Simulation summary

## hydroxylated α-Al<sub>2</sub>O<sub>3</sub>(0001) surface with 15.3 bridging OH groups per nm², adsorbed product of the step O-H* + InMe3 → O-InMe2* + CH4, surface coverage 0.73 nm⁻²
r2SCAN on r2SCAN+rVV10 geometries results
remark: the product may have lower forms
shift of the vacuum level by the adsorbate (relative to the adsorbate-free surface): 0.25 eV

## hydroxylated monoclinic HfO2(-111), with 2.3 terminal OH and 2.3 bridging OH per nm², reacted Si2Cl6 (split into Cl5Si2 (on Hf and O) and Cl (on Hf)), coverage 0.76 per nm²
r2SCAN on r2SCAN+rVV10 geometries results
remark: other products may be lower
shift of the vacuum level by the adsorbate (relative to the adsorbate-free surface): 0.80 eV